According to MACE-MPA-0 (machine-learned potential), tetragonal NaLiTlPO₄ in No. 82 has a volume of 14.0 Å³ per atom. According to HSE06+D3, C6H4Br2O2S in Pc has a volume of 14.3 Å³ per atom. According to PBEsol+D3(BJ), hexagonal ordered Ga₀.₅Al₀.₅Se in No. 187 has a volume of 23.3 Å³ per atom. At the PBEsol level, MgZn3Se3Te in Amm2 shows a volume of 24.7 Å³ per atom. At the r2SCAN level, BaSnBi2 in Cmcm (+1% biaxial strain in the (100) plane) shows a volume of 35.5 Å³ per atom. According to r2SCAN, monoclinic Sc₆Zn₆SnPb₂ in No. 12 has a volume of 19.7 Å³ per atom. According to MACE-MPA-0 (machine-learned potential), rhombohedral Ga₂B₅N₆P in No. 160 (-1% biaxial strain in the (0001) plane) has a volume of 8.0 Å³ per atom. According to PBEsol, orthorhombic Y₂Co₄SiGe in No. 38 (spins alternating (010) planes) has a volume of 15.2 Å³ per atom.